{"compound": "calcium lanthanum telluride CaLa2Te4", "space_group": "I-42d", "method": "r2SCAN", "electronic contribution to the dielectric constant from r2SCAN": 9.63}
{"compound": "Sc-Zr-Ni compound ScZr2Ni", "space_group": "Cmcm", "method": "r2SCAN", "net magnetization [Bohr magnetons per atom]": 0.00}
{"compound": "GePN3", "space_group": "P21", "method": "r2SCAN", "r2SCAN-BTE phonon thermal conductivity at 300 K, maximised over all directions [W m⁻¹ K⁻¹]": 64.45}
{"compound": "Li2CdGeTe4", "space_group": "I-42m", "method": "r2SCAN+rVV10", "K_0 [GPa]": 31}
{"compound": "ZnIn2GeAs4", "space_group": "I-42m", "method": "HSE06 with spin-orbit coupling where it matters, over all directions", "conduction-band effective mass [m_e]": 0.05}
{"compound": "Y5Si3", "space_group": "P63/mcm", "method": "r2SCAN, from the optical spectrum", "conduction-electron plasma energy [eV]": 1.74}
{"compound": "potassium sodium titanium oxide KNaTiO3", "space_group": "C2/c", "method": "HSE06", "static k value": 10.7}
{"compound": "La2AuP2O", "space_group": "C2/m", "method": "Meep, on r2SCAN+rVV10", "extinction ratio of the wire-grid polariser at a wavelength of 193 nm [dB]": 23.2, "pass-axis transmittance of the wire grid at 193 nm [%]": 28}
{"compound": "rubidium lithium selenide RbLiSe", "space_group": "P4/nmm", "method": "r2SCAN+rVV10", "rigidity modulus [GPa]": 14, "Young modulus [GPa]": 36}
{"compound": "ordered InSe0.5S0.5", "space_group": "P-6m2", "method": "r2SCAN+rVV10", "mean atomic volume [Å³ per atom]": 27.9}
{"compound": "neodymium rhodium germanide NdRhGe3", "space_group": "I4mm", "system": "(110) surface plane", "method": "r2SCAN", "work function φ [eV]": 4.09}
{"compound": "Cd3Ni3(AsO4)4", "space_group": "P21/c", "method": "r2SCAN+U", "ΔH_f [eV atom⁻¹]": -1.43}
{"compound": "Cu2PS4", "space_group": "I-42m", "method": "r2SCAN", "net magnetization [Bohr magnetons per atom]": 0.12}
{"compound": "samarium holmium silicide Sm2Ho3Si4", "space_group": "P21/c", "method": "r2SCAN", "remark": "4f moments left out; the magnetic order is undecided", "net magnetization [Bohr magnetons per atom]": 0.10}
{"compound": "chalcopyrite TlCuS2", "method": "r2SCAN+rVV10", "rigidity modulus [GPa]": 23, "Young modulus [GPa]": 61}
{"compound": "zinc scandium sulfide ZnSc2S4", "space_group": "Fd-3m", "system": "(110) surface plane", "method": "r2SCAN", "surface energy γ [J/m2]": 0.86}